Simulation summary

With r2SCAN+rVV10, we obtain for FeAl6(100) (Cmcm)/CdCN2(01-12) (R-3m) (remark: this method failed a lab check: work of separation) a W_sep of 1.22 J m-2.

With r2SCAN+rVV10, we obtain for YbPd(111) (Pm-3m)/Al2O3(0001) (R-3c) (remark: this method failed a lab check: work of separation) a W_sep of 2.98 J m-2.

With r2SCAN+rVV10, we obtain for PtAs2(100) (Pa-3)/Sr2Nb2O7(010) (Cmc2_1) a W_sep of 0.364 J m-2, a minimum atom–atom distance between film and substrate of 1.90 Å and a dipole-induced potential shift at the interface of 1.13 eV.

With r2SCAN+rVV10, we obtain for Na2O(111) (Fm-3m)/KAuO2(011) (Pmmm) a W_sep of 0.455 J m-2, a minimum atom–atom distance between film and substrate of 2.31 Å and a dipole-induced potential shift at the interface of -0.653 eV.